DFT results

1. Ir2PtPdSi4 [Pm], +1.6% biaxial strain in the (001) plane, other dimensions held: r²SCAN DOS near E_F (about ±0.2 eV) 0.152 states/eV per atom, strain energy 10.58 meV/atom, direction-averaged in-plane stress σ_ip (positive for tension) 6.962 GPa
2. rhombohedral Ni3Al4 [R-3m, rhombohedral]: PBEsol DOS near E_F (about ±0.2 eV) 0.570 states/eV per atom
3. orthorhombic Ta2SiGe3 [Amm2, orthorhombic], cell parameters taken from W2SiGe3: RPBE DOS near E_F (about ±0.2 eV) 0.272 states/eV per atom
4. rhombohedral PtAu [R-3m, rhombohedral]: PBE DOS near E_F (about ±0.2 eV) 0.574 states/eV per atom, ⟨v_F⟩ 6.637 10⁵ m/s
5. tetragonal Si5C2Ge3 [I-4m2, tetragonal]: PBE DOS near E_F (about ±0.2 eV) 0.125 states/eV per atom
6. Ta4NbC5 [C2/m]: PBEsol DOS near E_F (about ±0.2 eV) 0.322 states/eV per atom
7. SnSi7 [P3m1]: TPSS DOS near E_F (about ±0.2 eV) 0.088 states/eV per atom
8. Cd3In [Pm-3m], on the lattice of Ag3In: PBE DOS near E_F (about ±0.2 eV) 0.288 states/eV per atom, ⟨v_F⟩ 14.39 10⁵ m/s, modulus of rigidity (Hill average) 22.03 GPa, Hill Young's modulus E_H 62.47 GPa, elastic stiffness constant C11 179.9 GPa, elastic stiffness constant C12 100.7 GPa